First-principles data

Compound	Space group	experiment	Functional	Result
NaAg3Ge2O6	P6322	-	HSE06	computed smallest direct gap 1.93 eV; computed E<sub>gap</sub> with SO coupling 1.80 eV
BaCaYCuTeSe<sub>3</sub>	Cmc2<sub>1</sub>	-	HSE06	computed smallest direct gap 2.16 eV; computed E<sub>gap</sub> with SO coupling 1.59 eV
Tl2TiO5	Pnma	-	HSE06	computed smallest direct gap 1.61 eV; computed E<sub>gap</sub> with SO coupling 1.46 eV; density 8.40 g/cm³; decomposition energy (negative if stable) 68 meV atom⁻¹
CdZn<sub>2</sub>Sn<sub>3</sub>N<sub>6</sub>	C222	-	HSE06	computed smallest direct gap 0.82 eV; computed E<sub>gap</sub> with SO coupling 0.82 eV
Ca<sub>7</sub>N<sub>10</sub>	C2/m	-	HSE06	computed smallest direct gap 0.79 eV
K<sub>2</sub>CuHgInS<sub>4</sub>	C2/c	-	HSE06	computed smallest direct gap 2.70 eV; computed E<sub>gap</sub> with SO coupling 2.68 eV
Rb2ZnSiSe4	I-42m	-	HSE06	computed smallest direct gap 3.67 eV
hafnium oxide	P4<sub>2</sub>/nmc	HfO2 (phase not stated): smallest direct gap = 5.9 eV, band gap = 6.0 eV (gate dielectric)	HSE06	computed smallest direct gap 6.45 eV; computed E<sub>gap</sub> with SO coupling 6.37 eV
scheelite-type strontium chromate	-	-	HSE06	computed smallest direct gap 3.93 eV
Mg10Ni5Sc4O21	C2/c	-	r2SCAN+U	computed smallest direct gap 3.78 eV
Mg<sub>2</sub>GaPN<sub>4</sub>	Pmn2<sub>1</sub>	-	HSE06	computed smallest direct gap 4.09 eV; computed E<sub>gap</sub> with SO coupling 4.09 eV
Rb<sub>5</sub>Gd<sub>2</sub>Sc<sub>3</sub>O<sub>10</sub>	Cmcm	-	HSE06	computed smallest direct gap 5.07 eV; computed E<sub>gap</sub> with SO coupling 4.99 eV
Li<sub>2</sub>GdSiO<sub>3</sub>N	Cm	-	HSE06	computed smallest direct gap 5.46 eV
TlIn<sub>3</sub>O<sub>3</sub>(OH)<sub>5</sub>F	Pmn2<sub>1</sub>	-	HSE06+D3	computed smallest direct gap 2.52 eV; computed E<sub>gap</sub> with SO coupling 2.50 eV; density 6.20 g/cm³; decomposition energy (negative if stable) 17 meV atom⁻¹
RbCu9ZnMnSb4S13	C2	-	HSE06	computed smallest direct gap 2.13 eV; density 4.59 g/cm³
KBa<sub>3</sub>SiS<sub>3</sub>	I-43m	-	HSE06	computed smallest direct gap 2.03 eV; computed E<sub>gap</sub> with SO coupling 1.93 eV